First-principles data

[GGA-PBEsol] zincblende cadmium sulphide (F4̄3m, cubic): Poisson's ratio (Voigt–Reuss–Hill average) = 0.370, aggregate compressional wave velocity V_P = 4.205 km s⁻¹, polycrystalline shear wave velocity = 1.912 km s⁻¹, Θ_D (elastic) = 220.0 K [experiment: CdS (P63mc): Poisson's ratio = 0.38, longitudinal speed of sound = 4.47 km/s, Debye temperature = 219 K; CdS (hexagonal, class 6mm, P63mc): transverse speed of sound = 1800 m/s (piezoelectrically stiffened shear mode v4D)]
[r²SCAN+D3(BJ)] MgBi2Te4 (R-3m), +1.2% shear strain between [0001] and [1-100]: calculated minimum direct band gap = 1.027 eV
[GGA-PBEsol] AuS₂Br (C222₁, orthorhombic): CBM effective mass = 0.37 m_0
[PET-OMAD-S (machine-learned potential)] ScYAl₂N₄ (P2/m, monoclinic): volume per atom = 10.5 A^3/atom